DFT results

[r2SCAN meta-GGA] wurtzite AlN, Mg_Al–Zr_Al center, charge 0, atom: Zr with 5 N at 1.99 to 2.90 Å, part of the defect: QTAIM atomic charge of Zr in the ground state = 2.25 e
[r²SCAN ΔSCF on HSE06 geometries] SiO₂/Si(110) stack, added O atom (bonded to 2 Si at 1.62 Å with an angle of 136°; 0.3 Å into the Si from the interface) at interstitial O (charge 0; 0.3 Å into the Si from the interface) in a stack (remark: atoms' shifts narrowly missed their lab check; one small model of the interface; includes this model's interface dipole): EB − ⟨EB⟩ for O 1s (average taken inside the amorphous SiO₂ without the defect) = -1.21 eV
[HISS] Ga vacancy with added 3 H near the interface of Al2O3 on As-terminated In0.5Ga0.5As(001), 5.4 Å into the In0.5Ga0.5As from interface 1, the upper As-terminated (001) face of In0.5Ga0.5As against Al2O3 (remark: one site in one model; a metastable level in HSE06; the same calculation in HSE06 missed its lab check): ε(+2/+1) − E_VBM, In₀.₅Ga₀.₅As = 0.27 eV
[HSE06 + one-dimensional multiphonon theory] rutile (TiO₂), Ni_Ti, net spin 1 μB at charge -1 and 2 μB at charge -2 (remark: depends on the cell's size; such values missed their lab check badly, and real capture can be far faster): direct nonradiative multiphonon electron capture cross section at room temperature, initial charge state -1 = 3.9e-19 cm², direct nonradiative multiphonon electron capture cross section at T = 150 K, initial charge state -1 = 9.2e-20 cm², direct nonradiative multiphonon electron capture cross section at T = 450 K, initial charge state -1 = 1.7e-18 cm², direct multiphonon electron capture coefficient at room temperature for the defect in charge state -1 = 4.9e-12 cm³/s, apparent activation energy for thermally activated electron capture, from σn(T) near 300 K, capture at charge -1 = 0.08 eV
[ωB97M-V/SMD//B3LYP-D4 with no outer waters] aqueous conversion of [Ti(C2H8O7P2)(OH)2(H2O)2]²⁺ (octahedral, singlet, ligand bound by 2 phosphoryl O, protonated at alcohol O and phosphoryl O ×4) to [Ti(C2H8O7P2)(OH)2(H2O)3]²⁺ (octahedral, singlet, ligand bound by 1 phosphoryl O, protonated at alcohol O and phosphoryl O ×4), balanced by liquid water; ligand, in any protonation state: 1-hydroxyethane-1,1-diphosphonate (remark: not checked against measurements): standard ΔG at 25 °C = 13.5 kJ mol⁻¹
[DFT (PBEsol)] hydroxylated m-HfO₂(001) with 7.6 bridging OH/nm², band of the bend of OH bonded to two Hf (the 2nd highest in wavenumber of 3 such; one mode per cell) at the reacting site before the step O-H* + O-HfCl3* → (O)2HfCl2* + HCl (earlier: HfCl4 binds at O-H and loses Cl as HCl; one surface proton had also moved), 1.1 nm² cell (remark: not checked against measurements): IR intensity per cell with the field normal to the surface = 0.8 km/mol
[r2SCAN meta-GGA] B2 Hf1 (P6/mmm), Cr dissolved, rich limits set by the pure elements or spontaneous vacancies, ignoring other compounds (remark: not checked against measurements; may not be converged with the cell's size; this route is in doubt): Hf-rich equilibrium activation enthalpy of interstitial diffusion, with its most stable site as the zero of energy = 8.68 eV, B-rich equilibrium activation enthalpy of interstitial diffusion, with its most stable site as the zero of energy = 11.89 eV
[RPBE//r²SCAN+rVV10] hydroxyl-terminated α-Al₂O₃(0001), 15.3 bridging OH per nm², reaction (O)2AlEt* + H2O → (O)2Al(OH)* + C2H6 (co-reactant's ligand exchange; following O-H* + AlEt3 → O-AlEt2* + C2H6 and then O-H* + O-AlEt2* → (O)2AlEt* + C2H6; the grafted Al is bonded to two O and one OH of the surface), 1.37 nm² cell (remark: r2SCAN+rVV10 missed its lab check on barriers): transition-state energy relative to the adsorbed state = 1.11 eV, ETS relative to separated reactants = 0.84 eV, ΔE‡_rev (adsorbed products) = 2.32 eV
[HSE06 hybrid DFT] Si dangling bond (backed by three N) with the Si replaced by B, near the interface of Si₃N₄ on the polar faces of Al₀.₂₅Ga₀.₇₅N, 1.0 Å into the amorphous Si3N4 from interface 2, the N face, (000-1), of Al0.25Ga0.75N against Si3N4 (remark: one site in one model; not checked against measurements): passivation reaction energy (negative if exothermic) exchanging atoms with α-rhombohedral B and Si (Fermi level at mid-gap of Al0.25Ga0.75N) = 0.51 eV
[LDA on r²SCAN+rVV10 geometries] a free-standing (110) film of 6 cation layers cut from rutile (P42/mnm) TiO2, 2×1 cell, bare, doped with 1 Sr for Ti and 1 O vacancy per 38 Å² cell, dopants in the second cation layer (remark: the same calculation in r2SCAN+rVV10 missed its lab check): Sr segregation energy relative to the central layer of the film, negative for favorable segregation = -0.328 eV per Sr
[r²SCAN molecular dynamics] bare Si0.5Ge0.5(100), with buckled dimers (p(2×2)), one impact of a neutral 35 eV Ar atom, incident along the normal, aimed at a point 0.1 Å from the highest Si atom, on a line that passes 0.10 Å from Si 0.9 Å below the top and 1.97 Å from Ge 3.1 Å below the top, slab at 0 K (remark: the slab is thin for this impact; one trajectory, not a mean): kinetic energy of the remaining atoms at the end of the simulation (321 fs) = 5.36 eV, rise in the system's potential energy when the run ends at 321 fs = 19.45 eV, energy transferred to the surrounding solid, modelled by damping, over the full 321 fs trajectory = 8.29 eV
[HSE06 hybrid DFT] Hf1 O4 Zr1 (Pc), F_O–Ti_Hf center, polar orthorhombic phase, Hf and Zr in alternate (001) planes, charge 0, spin 1/2, on the O site with 2 Hf and 1 Zr at a mean 2.11 Å, about C1 symmetry, nucleus: O with 1 Hf at 2.02 Å, 1 Zr at 2.11 Å and 1 Ti at 2.12 Å, 2.12 Å from the atom with the most spin: ¹⁷O A-tensor eigenvalue of smallest magnitude = -1.60 MHz, intermediate-magnitude principal value of the ¹⁷O hyperfine tensor = 4.24 MHz, principal component of A(¹⁷O) with the largest absolute value = 4.80 MHz, core spin-polarisation contribution to A_iso(¹⁷O) = 0.58 MHz